Computed values

rhombohedral HgCd2Be2S5 (space group R3m)
functional: PET-OMat-S+D3(BJ) (machine-learned potential)
heat of formation: -0.62 eV/atom

AgInP2Se5S (space group P1)
functional: PBEsol+D3(BJ)
heat of formation: -0.21 eV/atom

monoclinic Pb3NbZr2Mg6 (space group C2/m)
functional: MACE-MPA-0 (machine-learned potential)
heat of formation: -0.03 eV/atom

TaTi2W3 (space group P4/mmm)
functional: DFT (LDA)
heat of formation: 0.00 eV/atom

tetragonal AlLiI4 (space group I-4)
functional: DFT-HSE06
heat of formation: -1.09 eV/atom

tetragonal In2SeI4 (space group I4/mmm)
functional: rev-vdW-DF2
heat of formation: -0.52 eV/atom

rhombohedral WMoBaK2O8 (space group R3m)
functional: optB86b-vdW
remark: doubtful: it includes the strain energy of another functional's geometry
heat of formation: -2.54 eV/atom

orthorhombic Ta2Zr2C3Si (space group Imm2)
functional: DFT-r2SCAN
heat of formation: -0.50 eV/atom

MgTiRhTl (space group F-43m)
functional: optB88-vdW
heat of formation: -0.15 eV/atom

tetragonal ScCs3F6 (space group I4/m)
functional: PET-MAD-S 1.6 (machine-learned potential)
heat of formation: -3.58 eV/atom

trigonal TlAgGeH6 (space group P312)
functional: DFT-r2SCAN
heat of formation: 0.42 eV/atom

orthorhombic AlGaTe2Se (space group Cmc21)
functional: rVV10
heat of formation: -0.42 eV/atom

tetragonal CaB2C2 (space group I4/mcm)
functional: DFT-PBEsol
heat of formation: -0.36 eV/atom

orthorhombic AgBiSrSe3 (space group Cmcm)
functional: DFT-PBEsol
heat of formation: -0.85 eV/atom

tetragonal Ga2PtCuSr (space group I-4m2)
functional: optPBE-vdW
heat of formation: -0.57 eV/atom

bronze-phase TiO2
functional: vdW-DF-cx
heat of formation: -3.39 eV/atom
measured: TiO2 (rutile, P42/mnm): formation enthalpy = -945 kJ/mol (298 K)

trigonal In2B2PSb3 (space group P3m1)
functional: rMS-RPBEl
heat of formation: 0.30 eV/atom

BeZn2S3 (space group R3m)
functional: DFT (LDA)
remark: doubtful: it includes the strain energy of another functional's geometry
heat of formation: -0.95 eV/atom

Cu2ZnGeTe4 (space group I-42m)
functional: DFT-HSE06
heat of formation: -0.31 eV/atom

trigonal Al2In4N5As (space group P3m1)
functional: r2SCAN+SOC
heat of formation: -0.35 eV/atom

trigonal Al3Cu4Ir (space group P3m1)
functional: DFT-HSE06
remark: doubtful: it includes the strain energy of another functional's geometry
heat of formation: -0.12 eV/atom

orthorhombic PtRuO4 (space group Cmmm)
functional: DFT-HSE06
heat of formation: -0.71 eV/atom

tetragonal CdNaCsS2 (space group I-4m2)
functional: DFT-PBEsol
heat of formation: -0.96 eV/atom

trigonal ZrPtSe3Te (space group P3m1)
functional: rev-vdW-DF2
heat of formation: -0.75 eV/atom

rhombohedral In2SnSe2Te2 (space group R3m)
functional: DFT (LDA)
remark: doubtful: it includes the strain energy of another functional's geometry
heat of formation: -0.32 eV/atom

trigonal NbTiSi3C5 (space group P3m1)
functional: SevenNet-0 (machine-learned potential)
heat of formation: -0.19 eV/atom

tetragonal BeCN2 (space group I-42d)
functional: DFT-r2SCAN
heat of formation: -0.56 eV/atom

Ta3Ir (space group Pm-3n)
functional: DFT (LDA)
heat of formation: -0.47 eV/atom

orthorhombic OsOBr2 (space group Immm)
functional: rVV10
heat of formation: -0.76 eV/atom

TiRuGe (space group P-6m2)
functional: TPSS
heat of formation: -0.52 eV/atom

rhombohedral Ga3B2NP4 (space group R3m)
functional: SCAN+rVV10
heat of formation: -0.24 eV/atom

tetragonal AlZnPd2 (space group P4/mmm)
functional: MS-B86bl
heat of formation: -0.79 eV/atom